First-principles data

Calculations on α-Ge$_{3}$N$_{4}$ with DFT-HSE06 yield a formation energy of -0.09 eV per atom. Experimentally, Ge3N4 (phase not stated) has a formation enthalpy of -65.27 kJ/mol (298 K).